Calculated properties

GGA-PBEsol gives a nanosheet of niobium diselenide a density of states within about 0.4 eV of the Fermi level of 0.537 states/eV per atom.